AM05 predicts that Cs2Rb2AuI2Cl [No. 10] (remark: doubtful: it includes the strain energy of another functional's geometry) has a formation energy of -1.29 eV atom⁻¹.